Computed values

According to DFT (r2SCAN), a (10-11)-oriented RbYO2 surface (#166) has a surface energy of 0.8 J/m². According to DFT (r2SCAN), a (010)-oriented wurtzite-derived orthorhombic ZnSnN2 surface (#33) has a surface energy of 1.6 J/m². At the DFT (r2SCAN) level, a (111)-oriented Ti2Al surface (#140) shows a surface energy of 1.7 J/m². According to DFT (r2SCAN), a (102)-oriented chalcopyrite CaGeN2 surface has a surface energy of 1.6 J/m². According to DFT (r2SCAN), a (111)-oriented MoGaSi surface (#63) has a surface energy of 1.2 J/m². According to DFT (r2SCAN), a (010)-oriented ScIrCu surface (#74) has a surface energy of 2.0 J/m². At the DFT (r2SCAN) level, a (011)-oriented Lu7Fe2Te2 surface (#44) (treated as non-magnetic) shows a surface energy of 0.8 J/m². At the r2SCAN+rVV10 level, a (11-20)-oriented PaAg2 surface (#191) shows a surface energy of 1.9 J/m². According to DFT (r2SCAN), a (001)-oriented Cu16Cd7GeSi8Se24S8 surface (#8) (remark: may be polar) has a surface energy of 0.4 J/m². According to r2SCAN+rVV10, a (20-1)-oriented Cu2Ga2TeSe3 surface (#5) has a surface energy of 0.6 J/m². According to r2SCAN+rVV10, a (210)-oriented Sb4SiSe8 surface (#216) has a surface energy of 0.3 J/m². According to r2SCAN+rVV10, a (01-18)-oriented ZnInPSe surface (#160) has a surface energy of 0.7 J/m².